BSeF (space group Pm, No. 6) by r2SCAN+rVV10 → electron mass within layers 0.32 m_e, electron density of states mass 1.5 m_e, effective density of conduction states at 300 K 4.4e+19 per cm³, distance to the next conduction band 0.40 eV, hole mass 0.40 m_e, hole mass within layers 0.27 m_e
LaPdBi2 (space group I4/mmm, No. 139) by r2SCAN+rVV10 → unscreened plasma energy of free electrons 3.87 eV, least unscreened plasma energy over polarisations 2.76 eV, lowest plasmon 12.66 eV, plasmonic quality −ε1/ε2 at 633 nm 0.10, sunlight absorbed by an opaque piece 42 %, daylight through a 10 nm film 31 %
Ti4Ir2Pd3 (space group C2/m) by r2SCAN meta-GGA → states at the Fermi level 0.80 per eV per atom
Cu2MnGeTe2S2 (space group C2) by r2SCAN meta-GGA → electron mass (at 10° from a) 0.26 m_e, electron mass (along b) 0.30 m_e, electron mass (at 10° from the normal to the ab plane) 0.52 m_e
SrV2(P2O7)2 (space group P-1) by r2SCAN+U → electron mass (at 42° from the normal to the ab plane) 12 m_e, electron mass (at 20° from the normal to the bc plane) 21 m_e
Li3Ce2TiSe6 (space group C2/m, No. 12) by r2SCAN meta-GGA → electron density of states mass 3.9 m_e, effective density of conduction states at 300 K 1.9e+20 per cm³, distance to the next conduction band of its spin 0.13 eV, hole density of states mass 20 m_e, effective density of valence states at 300 K 2.3e+21 per cm³, distance to the next valence band of its spin 0.00 eV
CaYIr2Al (space group Imm2, No. 44), Mössbauer signal from 193Ir nuclei by r2SCAN meta-GGA → isomer shift against Ir metal (Ir) 1.42 mm/s
Sr3Ni4Zn4 (space group I-43m, No. 217) by r2SCAN meta-GGA → field gradient Vzz (Sr) -9.20 ×10²¹ V/m², field gradient's asymmetry (Sr) 0.00, quadrupole coupling size (Sr) 67.8 MHz, highest NQR line (Sr) 11.3 MHz, field gradient Vzz (Ni) -1.21 ×10²¹ V/m², field gradient's asymmetry (Ni) 0.00
Na3YSc2S6 (space group C2/m, No. 12) by r2SCAN meta-GGA → theoretical band gap 2.25 eV
Sc4MgRh3 (space group P4/mmm, No. 123) by r2SCAN meta-GGA → electrons per atom (filled shells, Sc 3d) 1.9, band centre from the Fermi level (filled shells, Sc 3d) -2.19 eV, electrons per atom (filled shells, Rh 4d) 8.4, band centre from the Fermi level (filled shells, Rh 4d) -2.79 eV
SrAlOsO6 (space group P312, No. 149) by r2SCAN meta-GGA → hole mass (in the ab plane) 3.0 m_e, hole mass (along c) 4.7 m_e
CuAu-type NbIr by r2SCAN meta-GGA → field gradient Vzz (Nb) -0.89 ×10²¹ V/m², field gradient's asymmetry (Nb) 0.00, quadrupole coupling size (Nb) 6.89 MHz, highest NQR line (Nb) 1.15 MHz
InIrO4 (space group I41md, No. 109), Mössbauer signal from 193Ir nuclei by r2SCAN meta-GGA → isomer shift against Ir metal (Ir) -0.26 mm/s
C10H22Cl6Ga2Se2 (space group P-1, No. 2) by r2SCAN+rVV10 → gap slope with pressure -80.3 meV/GPa, theoretical gap slope with log volume 0.87 eV, theoretical least direct gap slope with log volume 0.86 eV, hydrostatic bulk modulus 10.9 GPa
LaZn2 (space group P-62m) by r2SCAN meta-GGA → nearest neighbours (Zn–Zn) 2.77 Å, nearest neighbours (La–Zn) 3.04 Å
SrCu3Se3 (space group R-3, No. 148) by r2SCAN meta-GGA → nearest neighbours (Cu–Se) 2.43 Å, nearest neighbours (Sr–Se) 3.07 Å
Sr(BF4)(PF6) (space group P-62m, No. 189) by r2SCAN meta-GGA → electron density of states mass 0.65 m_e, effective density of conduction states at 300 K 1.3e+19 per cm³, distance to the next conduction band 1.10 eV, hole mass 14 m_e, hole density of states mass 13 m_e, effective density of valence states at 300 K 1.2e+21 per cm³
Ca3Ag2InAl6 (space group R-3m, No. 166) by r2SCAN meta-GGA → shear modulus 40.7 GPa, Young's modulus 101 GPa, Poisson ratio 0.24, density 4.07 g/cm³, hydrostatic bulk modulus 65.8 GPa, universal anisotropy index 0.06
C12H12CdN12 (space group P-1, No. 2) by r2SCAN+rVV10 shifted to the HSE06 gap → refractive index at long wavelengths 1.68, electronic permittivity 2.84, refractive index at 589 nm 1.71, birefringence at long wavelengths 0.377, birefringence at 589 nm 0.404, Abbe number 39
K3In3SnS8 (space group R-3m, No. 166) by r2SCAN+rVV10 → formation energy -1.04 eV per atom
La4SnSb2 (space group I-42d) by r2SCAN+rVV10 → mean Bader basin volume (La) 25.8 Å³, mean Bader basin volume (Sn) 42.2 Å³, mean Bader basin volume (Sb) 41.8 Å³
TaCo4Rh (space group F-43m, No. 216) by r2SCAN meta-GGA → volume 12.3 Å³ per atom
TlTbP2Se6 (space group P21, No. 4) by r2SCAN+rVV10 → electrons per atom (filled shells, Tl 6s) 2.0, band centre from the valence band top (filled shells, Tl 6s) -4.06 eV, electrons per atom (filled shells, Tl 6p) 1.0, electrons per atom (filled shells, Tb 5d) 1.8, electrons per atom (filled shells, P 3p) 3.0, electrons per atom (filled shells, Se 4p) 4.4
Ag2SnSe3 (space group Fdd2, No. 43) by r2SCAN+rVV10 → field gradient Vzz (Sn) -8.71 ×10²¹ V/m², field gradient's asymmetry (Sn) 0.44